laumontite-type SiO₂ incorporating 0 CF₂ bridging units
functional: PBE-D4
stiffness under even strain: 34.4 GPa
static permittivity: 3.36
density: 1.80 g/cm³